We ran HSE06 on Mg4Hg2Te3S3 (#1) and found that its mean distance from S to its 4 nearest neighbours is 2.530 Å.